DFT results

Within DFT-PBEsol, a 2D sheet of GaBCO is found to have a mh* (harmonic average over directions) of 0.391 m_e.

A 2D sheet of HfVSSe3 was studied in DFT-PBE, where its ⟨dNN⟩ equals 2.510 Å, its z_max − z_min of the atomic positions equals 3.271 Å, its unit-cell parameter a equals 3.545 Å, its b lattice parameter equals 12.35 Å and its average V-site bond length (6 nearest neighbors) equals 2.518 Å.

CuAu-I ordered Ga0.5In0.5As ((001) biaxial strain, ε∥ = +1%, ε⊥ = 0) was studied in DFT-r2SCAN, where its computed electronic band gap equals 0.18 eV. As measured, Ga0.5In0.5As (alloy, F-43m) has a band gap of 0.72 eV (polycrystal, 300 K, direct, n = 5e16 to 2.5e18 cm-3, photoconductivity).

ordered W0.5Mo0.5Si2 [P2, monoclinic] was studied in PET-OMat-S (machine-learned potential), where its minimum optical phonon frequency ω_min at the Γ point (imaginary modes negative) equals 117.7 cm-1.

CaVO3 [Cmcm, orthorhombic] was studied in DFT-r2SCAN, where its density ρ equals 2.748 g/cm3, its ⟨dNN⟩ equals 1.893 Å, its unit-cell parameter a equals 5.496 Å, its b lattice parameter equals 11.45 Å, its unit-cell edge length c equals 5.342 Å and its average Ca-site bond length (5 nearest neighbors) equals 2.301 Å. In the lab, CaVO3 (perovskite type, Pnma) shows a density of 4.291 g/cm³ (X-ray cell volume).

Within PET-OMat-S (machine-learned potential), Li2BiNbO6 [R3, rhombohedral] (ε_[0001] = +1%, uniaxial) is found to have a cell volume per atom of 11.6 Å³/atom.

HfVCN [R3m] was studied in DFT-PBEsol (remark: without LO-TO splitting), where its ω_max(Γ) equals 684 cm-1.

Within rev-vdW-DF2, ScBP2 [P-3m1] is found to have a mean density of states in a window of roughly ±0.2 eV centred on EF of 0.261 states/eV per atom.

InOBr (indium oxybromide) [Pmmn, orthorhombic] was studied in PBE+D3(BJ), where its static εr equals 8.4.

Within revPBE, ZrTaC2 [P4/mmm, tetragonal] is found to have a cell volume per atom of 12.1 Å³/atom.

CaGa2Se4 [I-4] was studied in PET-OMAD-S (machine-learned potential) (remark: without LO-TO splitting), where its ω_max(Γ) equals 259 cm-1.

GaS (gallium(II) sulfide) [R-3m, rhombohedral] (under biaxial strain of -2.4% in the (0001) plane) was studied in PBE+D3(BJ), where its strain component in the direction normal to (0001) equals 1.306 %.